Simulation summary

| Compound | Symmetry | Case | Method | Calculated band gap [eV] | expt. |
|---|---|---|---|---|---|
| CaGaAlS4 | Cmcm | - | r2SCAN | 2.06 | - |
| AgHg2BSe4 | I-4 | +1.6% biaxial strain in the (001) plane | HSE06 | 0.59 | - |
| AlBN2 | R3m | at 4.5 GPa | TM | 3.12 | - |
| Sn2Ge3S2Se3 | R3m | at 1 GPa | HSE06 | 0.25 | - |
| ScCo2CSi | Fmm2 | - | HSE06 | 0.00 | - |
| BeMn3S4 | Cm | - | HSEsol | 3.42 | - |
| Sr2Ir2InSi | P4mm | - | AM05 | 0.00 | - |
| Cs5AgCl4 | I4/mmm | +1.6% uniaxial strain along [001] | LMBJ | 1.64 | - |
| Au3Cu | P4/mmm | - | HSE06 | 0.00 | Au3Cu (ordered L1_2, Pm-3m): band gap = 0 eV (metallic, no gap) |
| CaB2SiS6 | P1 | - | DSH | 4.32 | - |
| Ca2AlTaO6 | R-3 | - | r2SCAN | 4.68 | - |
| SnGe3Si6 | R3m | +1.2% biaxial strain in the (0001) plane | r2SCAN0 | 1.48 | - |